| Crystal | Symmetry | Case | Functional | Result | experimental value |
|---|---|---|---|---|---|
| AuMg3Y3Zn2 | P-62m, hexagonal | Au-197 Moessbauer spectrometry | DFT-r2SCAN | electric quadrupole splitting at the gold nucleus 0.64 mm/s; gold electric field gradient (V_zz) 6.06 ×10²¹ V/m²; (V_xx − V_yy)/V_zz at the Au site 0.00 | - |
| Br4Cl3Rb8 | C2/m, monoclinic | - | r2SCAN+rVV10 | total magnetic moment per atom 0.00 μB per atom | - |
| V6Mo5Fe | Immm | - | DFT-r2SCAN | T_CW -465 K | - |
| In3Sr5 | I4/mcm, tetragonal | - | DFT-r2SCAN | unscreened Drude plasma energy 1.81 eV; energy of the lowest-lying plasmon 9.73 eV; plasmonic quality factor −ε_1/ε_2 at 633 nm 0.28; solar energy absorption of an opaque layer 47 %; VLT (10 nm film) 37 %; spectral width of the indefinite-permittivity range 0.00 eV | - |
| CsHg2TiI8 | P-1 | - | r2SCAN+U+rVV10 | mercury electric field gradient (V_zz) 23.7 ×10²¹ V/m²; (V_xx − V_yy)/V_zz at the Hg site 0.89 | - |
| CuAuAl2S4 | I-42m | - | DFT-r2SCAN | Au quadrupolar coupling constant C_Q (absolute value) 88.0 MHz; position of the highest-frequency peak in the gold NQR spectrum 44.0 MHz | - |
| MgCu2 | Fd-3m | - | rev-vdW-DF2 | bulk modulus K 94 GPa | bulk modulus = 88 GPa |
| C20H22AuF6N2O6Sb | P-1, triclinic | - | r2SCAN+rVV10 | gold electric field gradient (V_zz) -62.2 ×10²¹ V/m²; (V_xx − V_yy)/V_zz at the Au site 0.20 | - |
| AuGa2GeSr | Imm2, orthorhombic | - | DFT-r2SCAN | gold electric field gradient (V_zz) -6.63 ×10²¹ V/m²; (V_xx − V_yy)/V_zz at the Au site 0.87 | - |
| Br4OsTb4 | C2/c, monoclinic | Os-189 Moessbauer spectrometry | r2SCAN+rVV10 | electric quadrupole interaction parameter eQV_zz for osmium 13.28 mm/s; osmium electric field gradient (V_zz) 18.6 ×10²¹ V/m²; (V_xx − V_yy)/V_zz at the Os site 0.02 | - |
| CeClF2 | Cmcm, orthorhombic | - | r2SCAN+U shifted to the HSE06 gap | n (E ∥ a, λ = 589 nm) 1.68; refractive index n along [010] at λ = 589 nm 1.71; index of refraction for c-polarized light (589 nm) 1.63 | - |
| MnRuV6 | Amm2, orthorhombic | - | DFT-r2SCAN | elastic stiffness constant C44 34.1 GPa; elastic stiffness constant C66 36.5 GPa | - |